Computed values

## Hg2MnZnS2Se2 in P1, #1, (001) biaxial strain, ε = -1.5%
PBEsol+DMFT results
largest long-lived d-shell local moment in the paramagnetic state: 4.781 Bohr magnetons
maximum instantaneous local moment of a d shell: 4.805 Bohr magnetons

## FeRh2In in R-3m, +2% biaxial strain in the (0001) plane, other dimensions held
PBEsol+DMFT results
remark: not the ground state
largest long-lived d-shell local moment in the paramagnetic state: 3.075 Bohr magnetons
maximum instantaneous local moment of a d shell: 3.182 Bohr magnetons

## NbVAu2 in P4/mmm, #123
PBEsol+DMFT results
largest long-lived d-shell local moment in the paramagnetic state: 0.867 Bohr magnetons
maximum instantaneous local moment of a d shell: 2.114 Bohr magnetons
quasiparticle mass renormalisation: 1.514

## Ta4NiCo in I422, #97, ε_[001] = +1.5%, uniaxial
PBEsol+DMFT results
largest long-lived d-shell local moment in the paramagnetic state: 0.082 Bohr magnetons
maximum instantaneous local moment of a d shell: 1.443 Bohr magnetons
quasiparticle mass renormalisation: 1.056

## RbVSe2 in I-4m2, #119
PBEsol+DMFT results
largest long-lived d-shell local moment in the paramagnetic state: 1.951 Bohr magnetons
maximum instantaneous local moment of a d shell: 2.426 Bohr magnetons

## PdAs2 in C2/c, #15
PBEsol+DMFT results
largest long-lived d-shell local moment in the paramagnetic state: 0.000 Bohr magnetons
maximum instantaneous local moment of a d shell: 0.759 Bohr magnetons

## HfZr2MoN4 in Pmmm
PBEsol+DMFT results
largest long-lived d-shell local moment in the paramagnetic state: 0.216 Bohr magnetons
maximum instantaneous local moment of a d shell: 1.620 Bohr magnetons
quasiparticle mass renormalisation: 1.139

## L12 Fe3Ga
PBEsol+DMFT results
largest long-lived d-shell local moment in the paramagnetic state: 1.768 Bohr magnetons
maximum instantaneous local moment of a d shell: 2.320 Bohr magnetons

## NbWSe3Te in P3m1
PBEsol+DMFT results
largest long-lived d-shell local moment in the paramagnetic state: 0.284 Bohr magnetons
maximum instantaneous local moment of a d shell: 1.735 Bohr magnetons
quasiparticle mass renormalisation: 1.150

## W4V2CN5 in P3m1, #156, in the Nb4V2CN5 lattice
PBEsol+DMFT results
largest long-lived d-shell local moment in the paramagnetic state: 0.538 Bohr magnetons
maximum instantaneous local moment of a d shell: 1.864 Bohr magnetons
quasiparticle mass renormalisation: 1.298

## B2 TiCo, (110) biaxial strain, ε = +1%
PBEsol+DMFT results
largest long-lived d-shell local moment in the paramagnetic state: 0.501 Bohr magnetons
maximum instantaneous local moment of a d shell: 1.626 Bohr magnetons
quasiparticle mass renormalisation: 1.727

## MnAlTe in F-43m, #216, in the MnRhTe lattice
PBEsol+DMFT results
largest long-lived d-shell local moment in the paramagnetic state: 3.113 Bohr magnetons
maximum instantaneous local moment of a d shell: 3.304 Bohr magnetons

## CaCo2GeP in I4mm, #107, in the SrCo2GeP lattice
PBEsol+DMFT results
largest long-lived d-shell local moment in the paramagnetic state: 0.138 Bohr magnetons
maximum instantaneous local moment of a d shell: 1.399 Bohr magnetons
quasiparticle mass renormalisation: 1.236

## Ti4O in Pm-3m, #221, in the Zr4O lattice
PBEsol+DMFT results
largest long-lived d-shell local moment in the paramagnetic state: 0.460 Bohr magnetons
maximum instantaneous local moment of a d shell: 1.771 Bohr magnetons
quasiparticle mass renormalisation: 1.458

## Mn2FeIn in F-43m, #216
PBEsol+DMFT results
remark: not the ground state
largest long-lived d-shell local moment in the paramagnetic state: 3.678 Bohr magnetons
maximum instantaneous local moment of a d shell: 3.812 Bohr magnetons

## ThCr2Si2-type BaRh2As2
PBEsol+DMFT results
largest long-lived d-shell local moment in the paramagnetic state: 0.088 Bohr magnetons
maximum instantaneous local moment of a d shell: 1.211 Bohr magnetons
quasiparticle mass renormalisation: 1.077

## SrMn2Cl6 in P-31m
PBEsol+DMFT results
largest long-lived d-shell local moment in the paramagnetic state: 4.873 Bohr magnetons
maximum instantaneous local moment of a d shell: 4.886 Bohr magnetons

## TiTa2W3N6 in P3m1, #156
PBEsol+DMFT results
largest long-lived d-shell local moment in the paramagnetic state: 0.117 Bohr magnetons
maximum instantaneous local moment of a d shell: 1.424 Bohr magnetons
quasiparticle mass renormalisation: 1.042

## ZrCoNiSi2 in I-4m2, #119, ε_[001] = -2%, uniaxial
PBEsol+DMFT results
largest long-lived d-shell local moment in the paramagnetic state: 0.388 Bohr magnetons
maximum instantaneous local moment of a d shell: 1.376 Bohr magnetons
quasiparticle mass renormalisation: 1.467

## TaNb2Si2 in P4/mbm, #127
PBEsol+DMFT results
largest long-lived d-shell local moment in the paramagnetic state: 0.051 Bohr magnetons
maximum instantaneous local moment of a d shell: 1.705 Bohr magnetons
quasiparticle mass renormalisation: 1.046

## Ca2MgRh2 in Immm, #71
PBEsol+DMFT results
largest long-lived d-shell local moment in the paramagnetic state: 0.038 Bohr magnetons
maximum instantaneous local moment of a d shell: 0.939 Bohr magnetons
quasiparticle mass renormalisation: 1.073

## NiB in Pnma, #62
PBEsol+DMFT results
largest long-lived d-shell local moment in the paramagnetic state: 0.039 Bohr magnetons
maximum instantaneous local moment of a d shell: 1.055 Bohr magnetons
quasiparticle mass renormalisation: 1.188

## PdNiF6 in R-3
PBEsol+DMFT results
largest long-lived d-shell local moment in the paramagnetic state: 1.907 Bohr magnetons
maximum instantaneous local moment of a d shell: 1.934 Bohr magnetons

## TiAuGa in F-43m, #216
PBEsol+DMFT results
largest long-lived d-shell local moment in the paramagnetic state: 0.000 Bohr magnetons
maximum instantaneous local moment of a d shell: 1.626 Bohr magnetons